DFT results

crystal, symmetry, system, functional, remark, result
MgCdZnO3, "P-3m1, no. 164", "neutral vacant Mg site, 48-atom simulation cell", GGA-PBE, doubtful, net spin moment of the cell 0.448 μB; largest spin moment on one atom 0.102 μB
ordered Cd0.5Hg0.5Te, "P-4m2, no. 115", "As replacing Te, sublattice concentration 1/16", GGA-PBEsol, -, substitution energy 1.03 eV